Calculated properties

trigonal TlPbCsCl₆ (#149), (112̄0) facet, 14.4 Å slab / HSE06 / electron affinity χ 4.42 eV